| compound | space group | case | theory | remark | result |
|---|---|---|---|---|---|
| ScMn2Ga4 | I4/mmm, No. 139 | - | r2SCAN | - | cell volume per atom 16 Å^3/atom |
| Sn2GeSi9 | Pmm2, No. 25 | neutral Si monovacancy (site 5 of 9), 48-atom supercell, referenced to the pure elements | HSE06 | doubtful: it includes the strain energy of another functional's geometry | defect formation enthalpy ΔHf 3.7 eV |